| Formula | Space group | Case | Method | Result |
|---|---|---|---|---|
| sodium aluminum iodide(0 1 1) surface | #62 | I-terminated, with I and I beneath | r²SCAN+rVV10 | outward relaxation of surface I atoms relative to the slab center -0.13 Å |
| MgInGaTe4 | I-4 | (110) surface, ending in half a plane of MgGa over Te | r²SCAN+rVV10 | outward relaxation of surface Mg atoms relative to the slab center -1.33 Å; outward relaxation of surface Ga atoms relative to the slab center -0.50 Å |
| Y6MoO12(21-34) surface | #148 | Y6MoO12-terminated, with Y6MoO12 beneath | r²SCAN | outward relaxation of surface Mo atoms relative to the slab center -0.36 Å |
| calcium metaniobate(0 1 0) surface | #12 | CaNb2O6-terminated, with CaNb2O6 beneath | r²SCAN | outward relaxation of surface Ca atoms relative to the slab center -0.23 Å; outward relaxation of surface Nb atoms relative to the slab center -0.09 Å |